Simulation summary

Ni6MoSn [#11], 2 + 2 superlattice by PBEsol → avg. distance from Mo to its 12 NNs 2.538 Å, avg. distance from Sn to its 12 NNs 2.603 Å